Computed values

We ran PBEsol on Sc3Ir2Ni in Cmmm, No. 65 and found that its aggregate compressional wave velocity VP is 4.827 km/s, its S-wave velocity of the polycrystalline material is 2.368 km/s and its Debye temperature from elastic wave velocities is 314.5 K. When Pt is calculated with PET-OMAD-S (machine-learned potential), the aggregate compressional wave velocity VP is 3.828 km/s, the S-wave velocity of the polycrystalline material is 1.355 km/s and the Debye temperature from elastic wave velocities is 185.9 K. When it is measured, the longitudinal speed of sound is 3.96 km/s (polycrystal, 293 K), the transverse speed of sound is 1730 m/s (293 K) and the Debye temperature is 240 K (calorimetric, low-temperature limit).